DFT results

reaction of adsorbed RuCl₂(CO)₃ with adsorbed SiH₃ to form adsorbed RuCl(CO)₃ and SiH₃Cl on Ru(0001) by harmonic transition-state theory on optB88-vdW//rev-vdW-DF2 (remark: the same calculation in rev-vdW-DF2 missed its lab check on barriers; only an estimate, as no saddle converged; a reactant or product has no intact minimum) -> base-10 logarithm of the per-site forward rate constant in s⁻¹ at 200 °C and unit coverages 1.9, base-10 logarithm of the per-site forward rate constant in s⁻¹ at 300 °C and unit coverages 3.6, base-10 logarithm of the per-site forward rate constant in s⁻¹ at 400 °C and unit coverages 4.9
scission of surface-bound CHCN into surface-bound CH and CN on Ni(111) by harmonic transition-state theory on RPBE//rev-vdW-DF2 -> base-10 logarithm of the forward reaction rate constant in s⁻¹ at 200 °C 5.4, base-10 logarithm of the forward reaction rate constant in s⁻¹ at 300 °C 6.7, base-10 logarithm of the forward reaction rate constant in s⁻¹ at 400 °C 7.7, log10 of the reverse reaction rate per site in s⁻¹ at unit coverages and 300 °C 4.7